Relaxed structures from a DFT study of the aqueous oxidation of the Si-Ge bond of SiH(GeH3)2-GeH3 (a cluster model of SiGe) by ClO⁻; 3 further explicit waters, multistep oxidation

They can include metastable forms and fragments. Learned potentials proposed many of the starting structures.

The reactants' complex (1 Cl, 3 Ge, 16 H, 4 O and 1 Si atoms, charge -1, singlet), relaxed in B3LYP-D4 in a continuum of water:
25
pbc="F F F"
Ge 3.265 -0.626 -1.156
Si 0.952 -0.876 -1.708
Ge 0.028 1.281 -2.171
Ge -0.163 -2.088 0.025
O -1.433 1.325 1.263
Cl -2.014 2.914 1.452
O -1.933 -0.102 3.463
O 1.17 1.455 1.866
O -3.394 0.079 -0.065
H 3.428 0.281 0.083
H 4.048 0.02 -2.319
H 3.918 -1.988 -0.835
H 0.858 -1.694 -2.952
H -1.511 1.257 -2.244
H 0.457 2.306 -1.105
H 0.563 1.771 -3.536
H 0.533 -3.453 0.225
H -0.136 -1.338 1.368
H -1.635 -2.369 -0.349
H -1.756 0.454 2.651
H -1.462 -0.93 3.285
H 0.212 1.397 1.59
H 1.674 1.175 1.088
H -3.031 -0.778 -0.33
H -2.639 0.529 0.411

The products' complex (1 Cl, 3 Ge, 16 H, 4 O and 1 Si atoms, charge -1, singlet), relaxed in B3LYP-D4 in a continuum of water:
25
pbc="F F F"
Ge 0.042 1.318 -2.111
Si 1.097 1.436 0.03
Ge 0.031 3.081 1.405
Ge 1.774 -0.663 2.313
O 1.003 -0.064 0.75
Cl -1.798 -3.737 -0.375
O 0.978 -2.313 -1.024
O -1.758 -0.866 0.99
O -2.525 -1.835 -2.788
H 0.724 0.299 -3.045
H -1.442 0.922 -1.96
H 0.095 2.707 -2.783
H 2.531 1.807 -0.139
H 0.717 3.209 2.783
H 0.077 4.464 0.721
H -1.448 2.713 1.644
H 3.255 -0.268 2.227
H 1.032 0.052 3.449
H 1.533 -2.173 2.278
H 0.983 -1.534 -0.432
H 0.135 -2.771 -0.817
H -0.823 -0.605 0.889
H -1.8 -1.763 0.592
H -2.108 -0.99 -2.561
H -2.303 -2.427 -2.032

An intermediate (1 Cl, 3 Ge, 16 H, 4 O and 1 Si atoms, charge -1, singlet), relaxed in B3LYP-D4 in a continuum of water:
25
pbc="F F F"
Ge -0.024 0.035 -2.797
Si -0.192 1.113 -0.666
Ge 1.215 3.064 -1.409
Ge 1.429 0.501 1.013
O -1.253 -0.345 0.133
Cl -2.878 -0.533 -0.435
O -0.254 -2.899 -0.026
O -1.108 -3.236 2.656
O -1.654 -0.46 2.857
H -0.508 0.957 -3.943
H 1.466 -0.269 -3.09
H -0.791 -1.301 -2.936
H -1.356 2.013 -0.421
H 1.617 4.061 -0.273
H 0.494 3.985 -2.448
H 2.582 2.746 -2.096
H 2.836 0.594 0.375
H 1.398 1.535 2.166
H 1.315 -0.897 1.662
H 0.712 -2.837 -0.047
H -0.561 -1.958 -0.016
H -1.313 -2.292 2.833
H -0.776 -3.222 1.731
H -0.913 -0.009 3.288
H -1.484 -0.348 1.89
